When CrF8Pb2Sr in No. 2 is calculated with r²SCAN+U, the hole eff. mass (a direction) is 3.2 mₑ.